Computed values

orthorhombic GdScO3 was studied in HSE06, where its calculated energy band gap equals 6.19 eV.
Ca2BiO2(AsO4) (Cmc21) was studied in r²SCANh, where its calculated energy band gap equals 4.51 eV.
Bi4SeS2 (R-3m, no. 166) was studied in r²SCAN+rVV10, where its calculated energy band gap equals 0.00 eV.
Within optB86b-vdW, PdSeI (P4_2/mmc, no. 131) is found to have a calculated energy band gap of 0.00 eV.
double perovskite Rb2KScF6 (Fm-3m, no. 225) was studied in HSE06, where its calculated energy band gap equals 8.68 eV.
Within HSE06, Ga8Sb7P (F-43m) (remark: without spin-orbit coupling) is found to have a calculated energy band gap of 0.27 eV.
Within r2SCAN, cubic double perovskite Sr2AlNbO6 is found to have a calculated energy band gap of 3.50 eV.
Within r²SCAN+rVV10, calcio-olivine (Ca2SiO4) is found to have a calculated energy band gap of 4.73 eV.
Within r2SCAN, Cu2HgSe2S (Cmc2_1, no. 36) is found to have a calculated energy band gap of 0.00 eV.
Within HSE06, Ba3PbCl4F4 (P4mm) is found to have a calculated energy band gap of 5.55 eV.
Within HSE06, yttrium gallium oxide (Y4Ga2O9) (P2_1/c, no. 14) is found to have a calculated energy band gap of 5.33 eV.
Within HSE06, LiCu2PS4 (I-42m, no. 121) is found to have a calculated energy band gap of 2.86 eV.
Ag2CuAsSe4 (I-42m) was studied in HSE06, where its calculated energy band gap equals 0.05 eV.
Within r²SCAN+rVV10, rubidium tungsten sulfide (Rb2WS4) (Pnma, no. 62) is found to have a calculated energy band gap of 2.18 eV.
rubidium sodium yttrium iodide (RbNa2YI6) (R3, no. 146) was studied in r²SCAN+rVV10, where its calculated energy band gap equals 3.86 eV.
BaLaF5 (C2/c) was studied in HSE06, where its calculated energy band gap equals 9.27 eV.